Computed values

Crystal & Space group & Theory & Remark & Highest zone-center phonon frequency [cm-1] \\
\hline
MoAl₄ & No. 87 & SevenNet-0 (machine-learned potential) & doubtful: it relaxed to a cell whose proportions differ from the given one's by over 8%; without LO-TO splitting & 233 \\